Calculated properties

crystal; symmetry; system; method; remark; result
gas-phase reaction SeMe(NHtBu) → SeMe + NHtBu; -; -; PBE0-D3(BJ); not checked against measurements; "bond dissociation enthalpy (BDE) at 298 K 220.0 kJ/mol; entropy of reaction at 298 K and 1 bar 175 J/(mol K)"
wurtzite Ga0.75Sc0.25N with Al on 33.3% of the cation sites; -; stress-free, one quasi-random Ga20Al16Sc12N48 cell, lowest unconstrained path found for polarization reversal in 48 formula units; LDA; not checked against measurements; ferroelectric switching barrier 84.3 meV per formula unit
amorphous mixed oxide of indium, gallium and zinc in the atomic proportions 4:2:3; -; "H atom (neighbours Zn at 1.61 Å (which has 4 O), In at 2.05 Å (5 O); nearest O at 2.49 and 2.54 Å) at an O vacancy holding one H (charge -1; as H on metal; the missing O was bonded to 3 In and 1 Zn; nearest metals In at 1.9 Å, In at 2.2 Å, In at 2.2 Å, In at 2.4 Å and Zn at 2.9 Å)"; HSE06 on r2SCAN geometries; "such values missed their lab check, which had only other elements; a learned potential made the glass; it may ionize in a larger cell; metals trap two of the electrons, and in HSE06 such forms are almost never as stable as charge +1"; "²H quadrupolar coupling constant (C_Q) 0.066 MHz; asymmetry parameter of the nuclear quadrupole interaction 0.12"
bare copper(111); -; reaction OctSH → SH* + C8H17* (OctSH = 1-octanethiol), 1.48 nm² surface unit cell, gas-phase pressure of 10 Pa; transition-state theory on optB88-vdW//r2SCAN+rVV10; "r2SCAN+rVV10 missed its lab check on sticking probabilities; the product can fall back, so it assumes a further step that takes 1 s; with estimated vibrations"; "log10 of net reaction events per site per second at 150 °C, disregarding competing reactions -3.5; log10 of net reaction events per site per second at 250 °C, disregarding competing reactions -4.0; log10 of net reaction events per site per second at 350 °C, disregarding competing reactions -5.8; log10 of net reaction events per site per second at 450 °C, disregarding competing reactions -7.2"
amorphous InGaZnO4 with a low mass density of 4.75 g cm⁻³; -; "O atom (bonded to 3 In and 1 Zn; 3.31 Å from the defect) at an O vacancy (charge 0; the missing O was bonded to 1 In, 1 Ga and 1 Zn; nearest metals In at 1.6 Å, Ga at 1.7 Å, Zn at 1.8 Å, In at 3.7 Å and Zn at 4.0 Å)"; LAK on r2SCAN geometries; "such values missed their lab check; a learned potential made the glass; the sign means little, as η is near 1"; ¹⁷O quadrupole coupling constant (C_Q) 2.11 MHz
beta-Si3N4; P63/m; C on Si's site next to Ge on Si's site, charge -2, atom: Ge with 4 N at 1.82 to 1.88 Å, part of the defect; PBEsol ΔSCF on r2SCAN geometries; such values missed their lab check; Ge 2p core-level binding energy shift relative to substitutional Ge on the Si site in charge state 0 -1.18 eV
monoclinic ZrO2; P21/c; Si on Zr's site next to interstitial O, in its lowest form at each charge; r²SCAN; not checked against measurements; "(+1/0) CTL above the VBM 0.62 eV; d(ET − EV)/dp, +1/0 level 2 meV/GPa; rate of change with pressure of EC − ET for the (+1/0) level -1 meV/GPa"
gaseous MoOFCl; -; name: chlorofluorooxomolybdenum; ωB97X-D3(BJ); -; zero-point energy correction 0.166 eV
gaseous InMe3(NMe3); -; name: trimethyl(trimethylamine)indium; ωB97M-V//ωB97X-D3(BJ); -; "contribution of carbon 2p atomic orbitals to the molecular orbital that loses an electron on vertical ionization 76 %; contribution of indium 5p atomic orbitals to the molecular orbital that loses an electron on vertical ionization 11 %; contribution of hydrogen 1s atomic orbitals to the molecular orbital that loses an electron on vertical ionization 5 %; contribution of carbon 2s atomic orbitals to the molecular orbital that loses an electron on vertical ionization 5 %; r.m.s. radius of the orbital that loses an electron on vertical ionisation 2.1 Å"
Al/Rh-terminated RhAl(110) with adsorbed C2H2; -; -; optB88-vdW//rev-vdW-DF2; the same calculation in rev-vdW-DF2 missed its lab check; "adsorption energy ΔE_ads (exothermic negative) -2.25 eV; ΔE_form (ref. CH4(g) and H2(g)) 2.18 eV"
Al2Mg; I4_1/amd; -; TASK; not checked against measurements; "a-axis ρ₀λ figure of merit in the constant-mean-free-path approximation 7.98 ×10⁻¹⁶ Ω m²; (ρ₀λ)_c, constant mean free path 9.62 ×10⁻¹⁶ Ω m²; orientation-averaged ρ₀λ figure of merit in the constant-mean-free-path approximation 8.46 ×10⁻¹⁶ Ω m²"
amorphous SiO2 with 4.1 OH per nm²; -; "reaction MoF6 → MoF5* + F* at a full inhibitor layer of bis(dimethylamino)dimethylsilane (bound by SiMe2(NMe2)2 + H* → SiC4H12N* + C2H7N; 2.1 per nm²), 1.45 nm² cell"; r2SCAN+rVV10; "one patch of a glass that a learned potential made; the slab has a lower form"; "d(Mo–O) of the reacting pair at the TS 1.97 Å; d(F–Si) of the reacting pair at the TS 1.67 Å; d(Mo–F) of the reacting pair at the TS 2.20 Å; d(O–Si) of the reacting pair at the TS 2.33 Å"
Cu4KAs2; R-3m; after r2SCAN structural relaxation; LAK + Boltzmann transport with a constant mean free path; "the same calculation in r2SCAN missed its lab check; the mean Hall coefficient's sign depends on the scattering that is assumed; so anisotropic that a polycrystal's value can lie far from the mean; numerically unsure, as it hardly conducts in one direction"; "ordinary low-field Hall coefficient RH for B ∥ a at 295 K (negative for electrons) 17.7 ×10⁻¹⁰ m³/C; low-field ordinary RH (295 K, H ∥ c) 5.32 ×10⁻¹⁰ m³/C; ordinary RH at 295 K (low-field limit, directional average, negative if electron-like) 13.6 ×10⁻¹⁰ m³/C"
the gas-phase reaction Si(CH3)3(OCH3) + C6H5OH → Si(CH3)3(OC6H5) + CH3OH; -; "second reactant: a molecular model of a phenolic hydroxyl; surface modeled: an oxidised carbon mask, or a resist"; transition-state theory with Eckart tunneling on r2SCAN-D4//ωB97X-D3(BJ); not checked against measurements; "log10 rate constant (cm3 molecule-1 s-1, 100 °C, high-P limit) -32.0; log10 rate constant (cm3 molecule-1 s-1, 200 °C, high-P limit) -28.7; log10 rate constant (cm3 molecule-1 s-1, 300 °C, high-P limit) -26.5; log10 rate constant (cm3 molecule-1 s-1, 400 °C, high-P limit) -25.0"
amorphous In-Ga-Zn oxide (In:Ga:Zn = 2:2:1); -; O atom (bonded to 1 In and 2 Ga at 1.84 to 2.24 Å), defect-free, quenched sample 8; r²SCAN; "such values missed their lab check; a learned potential made the glass"; "¹⁷O quadrupole coupling constant (C_Q) -4.73 MHz; asymmetry parameter of the nuclear quadrupole interaction 0.59"
tetragonal PbTiO3; P4mm; Hf on Ti's site, in the growth that favours it most, with chemical potentials relative to the elements of -6.42 eV for Hf and -5.26 eV for Ti; r2SCAN with HSE06 band edges; not checked against measurements; "E_f(q = 0, EF = E_VBM) 0.35 eV; midgap formation energy 0.35 eV"
polar orthorhombic (Pca21) Hf0.5Zr0.5O2 with Cr on 12.5% of the cation sites and compensating vacancies on 3.12% of the O sites; -; stress-free, one quasi-random Hf14Zr14Cr4O62 cell, single domain, axis 1 the long one and 3 along the polarization as counted from fluorite; r²SCAN; not checked against measurements; "elastic constant C44 82 GPa; elastic constant C55 61 GPa; elastic constant C66 109 GPa"
substrate-free 1L 2H-WSe2 with one Hf adatom; -; -; HSE06; "the same atoms are lower as another defect; such sites, shapes and spins missed their lab check"; "h_Hf above the outer atomic plane (q = +1) 1.80 Å; atomic charge of Hf by Bader partitioning, total charge +1 1.02 e; net spin magnetic moment (q = 0) 2 Bohr magnetons; distance from Hf to the nearest Se atom, charge state q = 0 2.68 Å; h_Hf above the outer atomic plane (q = 0) 1.89 Å; atomic charge of Hf by Bader partitioning, total charge 0 0.75 e"
isolated He⁰–V⁰ atom pair; -; lowest state identified, spin-unrestricted SCF; scalar-relativistic ωB97M-V; unlike r2SCAN's; "number of unpaired electrons (nα − nβ) at r = 1.5 Å 3; number of unpaired electrons (nα − nβ) at r = 2.4 Å 3"
gaseous Si(SH)2; -; name: bis(sulfanyl)silicon; PBE0-D3(BJ)//ωB97X-D3(BJ); not checked against measurements; "vertical ionization energy 8.93 eV; adiabatic ionization energy 8.55 eV; vertical first electron affinity 0.48 eV; adiabatic electron affinity 0.81 eV; first VDE of the corresponding monoanion 1.40 eV"
Si0.5Ge0.5(100)-(2×1), with one H on each dimer atom; -; Ge2H6 adsorbed, 1.22 nm² cell; r2SCAN+rVV10; "not checked against measurements; one random arrangement of the alloy"; molecular E_ads, negative for exothermic adsorption -0.37 eV
clean Si(100)-p(2×2) surface with asymmetric dimers; -; "N atom (in N2, which has no bond to the surface; bonded to N; one of 2 alike) of reacted N2O (split into N2 (with no bond to the surface) and O (on Si)), adsorbed at a surface density of 0.85 × 10¹⁴ per cm²"; PBEsol ΔSCF on r2SCAN+rVV10 geometries; "not checked against measurements; other products may be lower; less sure, as electrons probably drifted into a level that the hole pulls down; a charge-transfer final state, so the main line may lie higher"; ΔEB(N 1s) relative to N-bound N in N2O gas -2.72 eV
Ce-alloyed polar Pca2₁ ZrO2 with Ce on 6.25% of cation sites; -; (111) epitaxial film, biaxial strain of +3%, alloy modelled by one Zr30Ce2O64 SQS, spatially uniform switching via a tetragonal structure; PBEsol; "not checked against measurements; probably an upper bound; the tetragonal structure is distorted"; ferroelectric switching barrier 8.8 meV per formula unit
isolated Br⁰–Zr⁰ atom pair; -; b = 0 trajectory on the lowest electronic state found, as a function of relative translational energy; scalar-relativistic Hartree-Fock; not checked against measurements; "r_min(E = 1000 eV) 0.628 Å; r_min(E = 3000 eV) 0.4498 Å"